Computed values

crystal; symmetry; theory; field gradient Vzz (Ga) [×10²¹ V/m²]; field gradient's asymmetry (Ga); quadrupole coupling size (Ga) [MHz]; highest NQR line (Ga) [MHz]; field gradient Vzz (Al) [×10²¹ V/m²]; field gradient's asymmetry (Al)
ordered HfGa0.5Al0.5; P21/m, No. 11; DFT (r2SCAN); 5.06; 0.12; 20.9; 10.5; 1.84; 0.43